MgMn2F6 (magnesium manganese fluoride) in R-3, rhombohedral, (0001) surface, 5.1 Å film / r2SCAN meta-GGA / mean nearest-neighbour distance 2.034 Å / separation of the film's two opposite outermost atomic planes 1.906 Å / minimum distance between any two atoms 2.008 Å
HgZnS2 in Cm, (010) surface, 7.9 Å film / HSE06 hybrid DFT / mean nearest-neighbour distance 2.344 Å / separation of the film's two opposite outermost atomic planes 6.464 Å / minimum distance between any two atoms 2.271 Å